## amorphous InGaZnO4, O atom (bonded to 1 In, 1 Ga and 2 Zn; 3.35 Å from the defect) at interstitial H (charge -1; as H on metal; nearest metals Zn at 1.7 Å, Ga at 1.8 Å, Zn at 2.7 Å, Ga at 2.9 Å and Zn at 3.0 Å)
HSE06 on r2SCAN geometries results
remark: such values missed their lab check; a learned potential made the glass; usually not the lowest form at this charge
nuclear quadrupole coupling constant C_Q of ¹⁷O: 1.32 MHz

## amorphous multicomponent oxide with In, Ga and Zn cations in a mole ratio of 4:1:1, O atom (bonded to 1 In, 1 Ga and 2 Zn; 2.88 Å from the defect) at interstitial H (charge -1; as H on metal; nearest metals Zn at 1.7 Å, Ga at 1.7 Å, Zn at 2.3 Å, Zn at 2.7 Å and Ga at 3.1 Å)
r2SCAN results
remark: such values missed their lab check; a learned potential made the glass; usually not the lowest form at this charge
nuclear quadrupole coupling constant C_Q of ¹⁷O: 3.33 MHz
asymmetry parameter η of the electric field gradient tensor: 0.82

## a-InZnO (In:Zn = 1:1), O atom (bonded to 2 In and 2 Zn; to 2 In and 1 Zn without the defect; 2.70 Å from the defect) at interstitial H (charge -1; as H on metal; nearest metals Zn at 1.8 Å, In at 1.9 Å, Zn at 2.0 Å, Zn at 3.0 Å and In at 3.1 Å)
HSE06 on r2SCAN geometries results
remark: such values missed their lab check; a learned potential made the glass; it may ionize in a larger cell; usually not the lowest form at this charge
nuclear quadrupole coupling constant C_Q of ¹⁷O: -4.28 MHz

## a-GaZnO (Ga:Zn = 1:5), O atom (bonded to 2 Ga and 1 Zn; 2.94 Å from the defect) at an O vacancy holding two H (charge 0; as two H on metals; the missing O was bonded to 2 Ga and 1 Zn; nearest metals Ga at 1.7 Å, Zn at 1.9 Å, Ga at 2.9 Å, Zn at 3.4 Å and Zn at 3.6 Å)
r2SCAN results
remark: such values missed their lab check; a learned potential made the glass; includes a lasting rearrangement of the glass
nuclear quadrupole coupling constant C_Q of ¹⁷O: 4.94 MHz
asymmetry parameter η of the electric field gradient tensor: 0.55

## a-InGaO (In:Ga = 3:1), O atom (bonded to 3 In and 1 Ga; 3.62 Å from the defect) at interstitial H (charge -1; as H on metal; nearest metals In at 1.9 Å, In at 2.0 Å, In at 3.2 Å, In at 3.4 Å and In at 3.5 Å)
r2SCAN results
remark: such values missed their lab check; a learned potential made the glass; usually not the lowest form at this charge
nuclear quadrupole coupling constant C_Q of ¹⁷O: -2.42 MHz
asymmetry parameter η of the electric field gradient tensor: 0.63

## a-InGaO (In:Ga = 1:1), O atom (bonded to 2 In and 2 Ga; 3.11 Å from the defect) at an O vacancy holding two H (charge +2; as one H on metal and a hydroxyl; the missing O was bonded to 1 In and 2 Ga; nearest metals In at 2.0 Å, Ga at 2.2 Å, Ga at 2.2 Å, Ga at 3.2 Å and In at 3.3 Å)
r2SCAN results
remark: such values missed their lab check; a learned potential made the glass; the structure isn't a minimum in HSE06
nuclear quadrupole coupling constant C_Q of ¹⁷O: 3.94 MHz
asymmetry parameter η of the electric field gradient tensor: 0.64

## a-GaZnO (Ga:Zn = 2:1), O atom (bonded to 2 Ga and 1 Zn at 1.83 to 2.05 Å), sample 2, generated by quenching, no defect introduced
HSE06 on r2SCAN geometries results
remark: such values missed their lab check; a learned potential made the glass
nuclear quadrupole coupling constant C_Q of ¹⁷O: 4.98 MHz

## amorphous Ga-Zn oxide (Ga:Zn = 5:1), O atom (bonded to 2 Ga; 2.78 Å from the defect) at an O vacancy holding two H (charge +2; as one H on metal and a hydroxyl; the missing O was bonded to 3 Ga; nearest metals Ga at 1.8 Å, Ga at 1.9 Å, Ga at 2.2 Å, Ga at 3.4 Å and Ga at 3.7 Å)
HSE06 on r2SCAN geometries results
remark: such values missed their lab check; a learned potential made the glass
nuclear quadrupole coupling constant C_Q of ¹⁷O: -5.64 MHz